Simulation summary

[r²SCAN] hydrogen interstitial defect in a-Ga-Zn-O, Ga/Zn = 1/1, charge -1, with H bonded to Zn at 1.72 Å, Zn at 1.76 Å, and 2.52 Å from the nearest O (remark: a learned potential made the glass; this method's wavenumbers just missed their lab check): maximum harmonic vibrational wavenumber of H = 1355 1/cm, Bader charge of H = -0.47 e
[DD-RSH-CAM] anatase TiO2 (I41/amd), Ce on Ti's site (remark: the carriers may be the host's own; a charge may not be stable; a further charge may be stable; not checked against measurements): most positive thermodynamically stable charge state = 4 e